Calculated properties

RPBE ΔSCF on r2SCAN+rVV10 geometries gives a C atom (bonded to 3 H and Al) of intact adsorbed AlMeCl2 on (111) surface of iridium with 25% of its fcc hollows occupied by oxygen in a 2×2 superstructure (coverage = 0.98/nm2) (remark: its lab check passed, but had no case like this; at best metastable, as a reacted form is lower) a C 1s core-level binding energy (CLBE, Fermi-level reference, aligned to one measured peak) of 282.94 eV.
r2SCAN ΔSCF on r2SCAN+rVV10 geometries predicts that a C atom (in C2H6Al; bonded to 3 H and Al, and to Cu of the surface) of the adsorbed product of the step AlMe3 → AlMe2* + Me* on clean Cu(100) surface (coverage = 0.99/nm2) (remark: its lab check passed, but had no case like this; the product may have lower forms) has a C 1s core-level binding energy (CLBE, Fermi-level reference, aligned to one measured peak) of 283.35 eV.